Computed values

AgPtMg2 [Pmmm, No. 47] by r²SCAN (remark: without LO-TO splitting) → ω_max(Γ) 305 cm^-1
WVP2 [Pmc21, No. 26] by PET-MAD-S 1.6 (machine-learned potential) → volume per atom 13.9 Å³/atom
Mn3V2O8 [P-1] by r²SCAN → net magnetization 1.15 μB per atom
Al3ZnNi4 [P4/mmm, No. 123] by PET-OMat-S (machine-learned potential) (remark: without LO-TO splitting) → ω_max(Γ) 344 cm^-1
barium oxide [P42/mnm, No. 136] by GGA-PBEsol → lowest optical-branch frequency at the BZ center (negative for an imaginary mode) 29.32 cm^-1
BiLu2AsO8 [C2, No. 5], in the Lu2BiSbO8 lattice by HISS → computed direct band gap 3.762 eV
WNbC [P4/nmm, No. 129] by r²SCAN → lattice parameter a 3.211 Å, c 7.626 Å, density ρ 12.20 g cm⁻³, mean distance to the closest neighbouring atom 2.101 Å
CaKRbH4 [I4mm, No. 107], +1.8% [001]/[100] shear strain by PBEsol+D3(BJ) → strain energy E_s 0.212 meV per atom, shear stress 0.201 GPa
GeSi4C5 [Imm2], on the lattice of SnSi4C5 by r²SCAN → mean distance to the closest neighbouring atom 1.929 Å, mean distance between the germanium site and the 4 closest atoms 2.006 Å
Sn6PdCuBa2 [Amm2, No. 38] by r2SCAN+SOC → ΔH_f -0.55 eV atom⁻¹
ThCr2Si2-type Ir2GdSi2 by WC → D(E) averaged from about 0.4 eV below to about 0.4 eV above E_F 0.365 states/eV per atom, largest local spin magnetic moment μ_spin 6.969 μB
ordered Sr0.5Ca1.5Zn [P4mm, No. 99] by PET-OMat-S (machine-learned potential) → shear modulus (VRH average) 14.29 GPa, Young's modulus E in the Hill approximation 35.18 GPa, single-crystal elastic constant C11 43.45 GPa, single-crystal elastic constant C12 10.13 GPa, single-crystal elastic constant C13 14.17 GPa, single-crystal elastic constant C33 32.75 GPa
CuSbTe [Pmn21, No. 31] by GGA-PBEsol (remark: without LO-TO splitting) → ω_max(Γ) 182 cm^-1
SnNi6As [P4/mmm, No. 123] by PBEsol+DMFT → computed E_g 0.00 eV
Zn2Pb3Se5 [R3m, No. 160] by rVV10 → lowest optical-branch frequency at the BZ center (negative for an imaginary mode) 18.67 cm^-1
RuSi [C2/m] by GGA-PBEsol → density ρ 7.373 g cm⁻³, mean distance to the closest neighbouring atom 2.357 Å, lattice parameter a 7.028 Å, unit-cell parameter b 4.080 Å, c 4.680 Å, β (conventional cell) 119.9 °; vs observed: RuSi (FeSi type, P213): density = 8.25 g/cm³
K4OBr2 [I4/mmm, No. 139] by rSCAN → computed direct band gap 1.367 eV
Rb2SeF4Br2 [I4/mmm, No. 139] by GGA-PBEsol → lowest optical-branch frequency at the BZ center (negative for an imaginary mode) 23.31 cm^-1, direction-averaged optical dielectric constant 3.177, static refractive index n(0) averaged over directions 1.782, signed birefringence (n_ε − n_ω) 0.622
ScPt6Zn [P4/mmm] by GGA-PBEsol (remark: without LO-TO splitting) → ω_max(Γ) 260 cm^-1
V2Nb [Fd-3m, No. 227] by SevenNet-0 (machine-learned potential) → ΔH_f -0.06 eV atom⁻¹
Ni2TaSi2 [I4/mmm, No. 139] by GGA-PBEsol → volume per atom 12.6 Å³/atom
YAgS2 [P-421m] by r²SCAN → directionally averaged hole effective mass (harmonic mean) 0.675 m0
anti-K2NiF4-type Ca4Sb2O, in the Ca4Bi2O lattice by evGW0@r2SCAN → computed direct band gap 2.574 eV
GeBi2Se4 [R-3m, No. 166], external pressure of 0.5 GPa by LDA → lowest optical-branch frequency at the BZ center (negative for an imaginary mode) 37.33 cm^-1